intermetallic Li2AuTl [F-43m] by r²SCAN => partial DOS of Au 5d states at EF per eV and Au atom 0.086, partial DOS of Tl 6s states at EF per eV and Tl atom 0.059, partial DOS of Tl 6p states at EF per eV and Tl atom 0.79